Calculated properties

zirconium diboride (#191), O_i migration, at the highest-energy saddle point for 3D diffusion, O coordinated by 2 B and 3 Zr by r²SCAN => lower vibrational energy ħω of O perpendicular to the migration path (host atoms fixed) 90 meV, energy ħω of the higher of the two O modes transverse to the diffusion path (frozen lattice) 90 meV
nickel monosilicide (#62), oxygen interstitial (O_i), lowest-energy site, O coordinated by 1 Si and 3 Ni by r²SCAN => energy quantum of the softest of the three localised oxygen vibrations with the host held fixed 50 meV, O LVM energy (middle of 3 modes, fixed host) 53 meV, highest O vibrational frequency ħω in the rigid-lattice approximation 84 meV